Calculated properties

HSE gives a Pt interstitial in HfZrO$_4$ (hafnium zirconate) (P2$_1$) (alloy with an ordered atomic arrangement) (remark: the guest may have taken a host atom's site) a shortest Pt–Hf separation, defect charge -2 of 2.43 Å and a shortest Pt–Hf separation, defect charge -4 of 2.40 Å.